Calculated properties

## intermetallic Au4Cu (space group C2/m)
PBEsol results
electronic density of states near the Fermi level (within about 0.2 eV): 0.295 states/eV per atom

## (010)-oriented B27 titanium monosilicide surface, 7.2-Å-thick slab
RPBE results
electronic density of states near the Fermi level (within about 0.2 eV): 0.647 states/eV per atom

## (010)-oriented intermetallic La2PtAu surface (space group Amm2), 3.9-Å-thick slab
PBEsol results
electronic density of states near the Fermi level (within about 0.2 eV): 1.007 states/eV per atom

## NbWSe4 (niobium tungsten selenide) (space group Cm)
rev-vdW-DF2 results
electronic density of states near the Fermi level (within about 0.2 eV): 0.526 states/eV per atom

## RuNiSi2 (space group P4/mmm), (110) surface, 6.2 Å film
r2SCAN results
electronic density of states near the Fermi level (within about 0.2 eV): 0.476 states/eV per atom

## Co2ZrSi2 (space group I4/mmm), (100) surface, 5.6 Å film
PBEsol results
electronic density of states near the Fermi level (within about 0.2 eV): 1.049 states/eV per atom

## Ti3AlN4 (space group P3m1), (11-20) surface, 6.4 Å film
r2SCAN results
electronic density of states near the Fermi level (within about 0.2 eV): 0.336 states/eV per atom

## (100)-oriented orthorhombic iridium monosilicide surface, 5.6-Å-thick slab
PBE results
electronic density of states near the Fermi level (within about 0.2 eV): 0.829 states/eV per atom

## (010)-oriented intermetallic Ag2Cu3Al5 surface (space group C2/m), 4.1-Å-thick slab
revPBE+D3(BJ) results
electronic density of states near the Fermi level (within about 0.2 eV): 0.462 states/eV per atom

## (001)-oriented intermetallic MgHg2 surface (space group C2/m), 13.5-Å-thick slab
r2SCAN results
electronic density of states near the Fermi level (within about 0.2 eV): 0.338 states/eV per atom

## (0001)-oriented intermetallic CoNi3 surface (space group P63/mmc), 4.0-Å-thick slab
WC results
electronic density of states near the Fermi level (within about 0.2 eV): 1.526 states/eV per atom
degree of spin polarisation around E_F: -75.42 %
maximum local spin moment: 1.835 Bohr magnetons

## (001)-oriented rock salt lutetium monobismuthide surface, 6.2-Å-thick slab
PBE results
remark: doubtful
electronic density of states near the Fermi level (within about 0.2 eV): 0.090 states/eV per atom

## (001)-oriented rock salt scandium monoselenide surface, 10.8-Å-thick slab
PBEsol results
electronic density of states near the Fermi level (within about 0.2 eV): 0.642 states/eV per atom

## nickel monosilicide (NiSi), (001)-oriented slab, approximately 11 Å thick, with Al on the outermost Si sites
PBE results
electronic density of states near the Fermi level (within about 0.2 eV): 0.341 states/eV per atom

## BaCuRuAs2 (barium copper ruthenium arsenide) (space group I-4m2), (100) face, 6.2-Å-thick slab
r2SCAN+rVV10 results
electronic density of states near the Fermi level (within about 0.2 eV): 0.386 states/eV per atom

## HfTaN2 (hafnium tantalum nitride) (space group P-6m2), (11-20) face, 7.5-Å-thick slab
r2SCAN results
electronic density of states near the Fermi level (within about 0.2 eV): 0.462 states/eV per atom

## Ta2AsP, (010)-oriented slab, ~8 Å thick ({100} of the parent tetragonal lattice)
r2SCAN+SOC results
electronic density of states near the Fermi level (within about 0.2 eV): 0.567 states/eV per atom

## MoN (space group P63/mmc), (11-20) surface, 5.7 Å film
AM05 results
electronic density of states near the Fermi level (within about 0.2 eV): 0.571 states/eV per atom

## intermetallic MnNi3, (111)-oriented slab, approximately 8 Å thick, with Pd on the outermost Ni sites
PBE results
electronic density of states near the Fermi level (within about 0.2 eV): 1.064 states/eV per atom
degree of spin polarisation around E_F: -15.23 %
maximum local spin moment: 3.497 Bohr magnetons

## 1T-titanium(IV) selenide (space group P-3m1), freestanding sheet, 5-layer stack
LDA results
electronic density of states near the Fermi level (within about 0.2 eV): 0.326 states/eV per atom

## (110)-oriented B2 cobalt monoaluminide surface, 7.9-Å-thick slab
WC results
electronic density of states near the Fermi level (within about 0.2 eV): 0.675 states/eV per atom

## (001)-oriented intermetallic Mg2Zn surface (space group C2/c), 10.0-Å-thick slab
LDA results
electronic density of states near the Fermi level (within about 0.2 eV): 0.328 states/eV per atom

## (001)-oriented intermetallic TaW2 surface (space group Fmmm), 6.8-Å-thick slab
PBEsol results
electronic density of states near the Fermi level (within about 0.2 eV): 0.891 states/eV per atom

## ZrTiSi4 (zirconium titanium silicide) (space group Amm2), (010) face, 5.4-Å-thick slab
revPBE results
electronic density of states near the Fermi level (within about 0.2 eV): 0.785 states/eV per atom

## Mo5As4 (molybdenum arsenide) (space group I4/m), (110) face, 20.3-Å-thick slab
r2SCAN results
electronic density of states near the Fermi level (within about 0.2 eV): 0.465 states/eV per atom

## MnNiTe2 (manganese nickel telluride) (space group R3m), freestanding sheet, 2-layer stack
rev-vdW-DF2 results
electronic density of states near the Fermi level (within about 0.2 eV): 0.494 states/eV per atom
degree of spin polarisation around E_F: 34.66 %
maximum local spin moment: 3.287 Bohr magnetons

## HfTiSi2, (100) film, about 7 Å thick (on the ordered crystal's own axes)
MS2 results
electronic density of states near the Fermi level (within about 0.2 eV): 0.535 states/eV per atom

## TiCrO4 (titanium chromium oxide) (space group Cmmm), (100) face, 6.4-Å-thick slab
PBEsol results
electronic density of states near the Fermi level (within about 0.2 eV): 0.414 states/eV per atom
degree of spin polarisation around E_F: 100 %
maximum local spin moment: 1.520 Bohr magnetons

## SnGe2 (space group Imm2)
PBE+D3 results
remark: doubtful
electronic density of states near the Fermi level (within about 0.2 eV): 0.057 states/eV per atom

## TiSnS4 (titanium tin sulfide) (space group P2/m), freestanding sheet, 2-layer stack
rev-vdW-DF2 results
remark: doubtful
electronic density of states near the Fermi level (within about 0.2 eV): 0.187 states/eV per atom

## ScTaFeCo (space group P4mm), (110) surface, 8.7 Å film
PBE results
electronic density of states near the Fermi level (within about 0.2 eV): 0.712 states/eV per atom
degree of spin polarisation around E_F: 6.96 %
maximum local spin moment: 0.417 Bohr magnetons

## (10-10)-oriented intermetallic NiMn surface (space group R-3m), 6.3-Å-thick slab
r2SCAN results
remark: doubtful
electronic density of states near the Fermi level (within about 0.2 eV): 1.556 states/eV per atom